BEEF-vdW run on Zr3TiS2Se6 in C2/m (remark: doubtful: the gap is so narrow that the bands may be crossed or inverted) finished: theoretical electronic band gap = 0.13 eV
PBEsol run on Ta₅W₃ in Im3̄m (remark: without LO-TO splitting) finished: highest optical phonon frequency at Γ = 197 cm^-1
N12-SX run on LaMnNP in P4/nmm finished: total magnetic moment per atom = 0.46 μ_B/atom
r²SCAN run on In3GaAs3Sb in Amm2, on the lattice of In3GaP3Sb finished: G_VRH = 30.11 GPa, E_Hill = 80.20 GPa, Poisson's ratio (Hill) = 0.332, vL (polycrystal) = 4.475 km/s, polycrystalline transverse sound velocity = 2.246 km/s
LDA run on In3AsSb2 in P-3m1, P-3m1 order with 33% unlike pairs finished: N(E) within ~0.4 eV of EF = 0.553 states/eV per atom
r²SCAN+rVV10 run on Hf3RhCo2Al3 in P-62m finished: N(E) within ~0.2 eV of EF = 0.576 states/eV per atom
PBEsol run on NbMoW₅ in Cm, -3% (001) biaxial strain (remark: doubtful: it relaxed to a cell whose proportions differ from the given one's by over 8%) finished: N(E) within ~0.2 eV of EF = 0.407 states/eV per atom, total energy per atom referenced to zero strain = 44.96 meV per atom, average of the two in-plane principal stresses (tension taken as positive) = -15.20 GPa
r²SCAN run on LuAuSnS₃ in Cmcm finished: V/N = 23.6 A^3/atom
r²SCAN run on NaAsF4 in Pmn21 (remark: doubtful: it includes the strain energy of another functional's geometry) finished: E_f = -2.37 eV per atom
r²SCAN+D3(BJ) run on C₁₂H₈AuN₅O₃ in C2 (remark: doubtful) finished: harmonic mean of the directional hole effective masses = 2.257 mₑ
r²SCAN run on Ca₃PClBr₂ in P4/mmm finished: electron effective mass = 0.43 mₑ
PET-OMAD-S (machine-learned potential) run on V₂W₂Mo₃ in C2/m, -1.5% (001) biaxial strain finished: total energy per atom referenced to zero strain = 8.367 meV per atom, average of the two in-plane principal stresses (tension taken as positive) = -6.113 GPa
SCAN run on CsPbBr₃ in P4/mbm, +1.2% (001) biaxial strain finished: theoretical electronic band gap = 2.19 eV
PBEsol run on LiCo2IO6 in R3, +1.5% biaxial strain in the (10-10) plane, other dimensions held finished: theoretical minimum direct band gap = 0.456 eV
PBEsol run on WRu₅ in P6̄2m, keeping the WAu₅ lattice finished: theoretical electronic band gap = 0.00 eV
r²SCAN run on sigma-phase Ta₂Al, +2.4% (001) biaxial strain finished: V/N = 17.5 A^3/atom